{"formula": "SnMnCaO4", "sg": "Pmc2_1", "xc": "r2SCAN+U", "bulk modulus [GPa]": 146}
{"formula": "Mn3B", "sg": "Cmcm", "xc": "r2SCAN, from the optical spectrum", "plasma energy of the free electrons [eV]": 1.90}
{"formula": "GaTa2C MAX phase (10-10) surface", "xc": "DFT (r2SCAN)", "work function [eV]": 4.0}
{"formula": "CdRb2GeTe4", "sg": "I-42m", "xc": "r2SCAN+rVV10", "bulk modulus [GPa]": 21}
{"formula": "VMg2O3", "sg": "P-3m1", "case": "temperature: 300, mass of: Mg, mass: 40.1", "xc": "Boltzmann equation in r2SCAN+U, with Mg's mass set to 40.1", "remark": "without scattering by spins", "mean lattice thermal conductivity at 300 K by the Boltzmann equation in r2SCAN+U, with one element's mass changed [W/(m K)]": 26.29, "lattice thermal conductivity in its best direction at 300 K by the Boltzmann equation in r2SCAN+U, with one element's mass changed [W/(m K)]": 28.23, "lattice thermal conductivity in its worst direction at 300 K by the Boltzmann equation in r2SCAN+U, with one element's mass changed [W/(m K)]": 25.31, "ratio of the best direction's lattice thermal conductivity to the worst's at 300 K by the Boltzmann equation in r2SCAN+U, with one element's mass changed": 1.12, "mean lattice thermal conductivity with one isotope of each element at 300 K by the Boltzmann equation in r2SCAN+U, with one element's mass changed [W/(m K)]": 27.69, "lattice thermal conductivity along a at 300 K by the Boltzmann equation in r2SCAN+U, with one element's mass changed [W/(m K)]": 25.31}
{"formula": "ordered TbGe0.5Si0.5", "sg": "Amm2", "xc": "DFT (r2SCAN)", "remark": "4f levels left out", "calculated band gap [eV]": 0.0}
{"formula": "K2NiF4-type potassium tetrafluorocobaltate(II)", "xc": "DFT (r2SCAN)", "largest atomic moment [μB]": 2.59, "magnetisation [T]": 0.00}
{"formula": "InZn2NaTe4", "sg": "I-42m", "xc": "DD-r2SCANH with spin-orbit coupling", "excess of the least direct gap over the band gap by DD-r2SCANH [eV]": 0.00}
{"formula": "calcium ferrite-type magnesium aluminate", "sg": "Pnma", "lab value": "MgAl2O4 (spinel, Fd-3m): static permittivity = 8.4", "xc": "DFT (r2SCAN)", "static permittivity": 14}
{"formula": "Sr3Ge2B6O16 (010) surface", "sg": "P-1", "xc": "DFT (r2SCAN)", "surface energy [J/m²]": 0.8}
{"formula": "In2MnF6", "sg": "P-1", "xc": "r2SCAN+rVV10", "largest atomic moment [μB]": 4.12, "magnetisation [T]": 0.00, "lead of parallel spins over the best other order [meV per magnetic atom]": -2}
{"formula": "ZnPd7Sr2P3", "sg": "I-4m2", "xc": "DFT (r2SCAN)", "bulk modulus [GPa]": 120}
{"formula": "Zn3Zr3N", "sg": "Fd-3m", "xc": "DFT (r2SCAN)", "width of the hyperbolic range of photon energy [eV]": 0.00, "chroma C*": 13, "lightness L*": 75, "redness a*": -2, "yellowness b*": 13, "least plasma energy over polarisations [eV]": 1.92}
{"formula": "molybdenum(III) oxide", "sg": "R-3c", "case": "temperature: 300, mass of: Mo, mass: 27.0", "xc": "Boltzmann equation in the hybrid HSE06, with Mo's mass set to 27", "remark": "without scattering by electrons", "lattice thermal conductivity along b at 300 K by the Boltzmann equation in HSE06, with one element's mass changed [W/(m K)]": 52.79, "lattice thermal conductivity along c at 300 K by the Boltzmann equation in HSE06, with one element's mass changed [W/(m K)]": 77.45}
{"formula": "CdAg2SiTe4", "sg": "I-42m", "case": "temperature: 300, mass of: Si, mass: 118.7", "xc": "Boltzmann equation in r2SCAN+rVV10, with Si's mass set to 118.7", "mean lattice thermal conductivity at 300 K by the Boltzmann equation in r2SCAN, with one element's mass changed [W/(m K)]": 0.83, "lattice thermal conductivity in its best direction at 300 K by the Boltzmann equation in r2SCAN, with one element's mass changed [W/(m K)]": 0.89, "lattice thermal conductivity in its worst direction at 300 K by the Boltzmann equation in r2SCAN, with one element's mass changed [W/(m K)]": 0.71, "ratio of the best direction's lattice thermal conductivity to the worst's at 300 K by the Boltzmann equation in r2SCAN, with one element's mass changed": 1.25, "mean lattice thermal conductivity with one isotope of each element at 300 K by the Boltzmann equation in r2SCAN, with one element's mass changed [W/(m K)]": 0.84, "mean width of the phonons, as a share of their frequency, at 300 K by the Boltzmann equation in r2SCAN, with one element's mass changed [%]": 5.25}
{"formula": "Pd2AsTe", "sg": "P-6m2", "xc": "DFT (r2SCAN)", "volume [Å³ per atom]": 20}
{"formula": "Ru3PrB2", "sg": "P6/mmm", "xc": "DFT (r2SCAN)", "bulk modulus [GPa]": 227}
{"formula": "ZnTi2N MAX phase", "xc": "DFT (PBEsol)", "bulk modulus [GPa]": 153}
{"formula": "AgCd2InS4", "sg": "Cm", "case": "temperature: 300, mass of: Cd, mass: 65.4", "xc": "Boltzmann equation in the hybrid HSE06, with Cd's mass set to 65.4", "share of the lattice thermal conductivity that is tunnelling between modes at 300 K by the Boltzmann equation in HSE06, with one element's mass changed [%]": 4.67, "share of the heat-carrying phonons' scattering that is by four-phonon collisions at 300 K by the Boltzmann equation in HSE06, with one element's mass changed [%]": 29.3, "free path beyond which half of the heat is carried at 300 K by the Boltzmann equation in HSE06, with one element's mass changed [nm]": 35.1, "lattice thermal conductivity along a at 300 K by the Boltzmann equation in HSE06, with one element's mass changed [W/(m K)]": 1.86, "lattice thermal conductivity along b at 300 K by the Boltzmann equation in HSE06, with one element's mass changed [W/(m K)]": 2.57, "lattice thermal conductivity along c at 300 K by the Boltzmann equation in HSE06, with one element's mass changed [W/(m K)]": 1.94}
{"formula": "HfCs4O4", "sg": "P2_1/c", "xc": "TASK", "calculated excess of the least direct gap over the band gap in TASK [eV]": 0.09}
{"formula": "Sr2SnO4", "sg": "P42/ncm", "case": "(110) surface", "xc": "DFT (r2SCAN)", "surface energy [J/m²]": 1.1}
{"formula": "AgSc3O", "sg": "Imma", "xc": "hybrid DFT (HSE06)", "calculated band gap [eV]": 0.0}
{"formula": "Sc5O2", "sg": "C2/c", "xc": "DFT (r2SCAN)", "volume [Å³ per atom]": 17}
{"formula": "Sc3SiN2", "sg": "P6_3/mmc", "xc": "DFT (r2SCAN)", "net moment [μB per atom]": 0.0}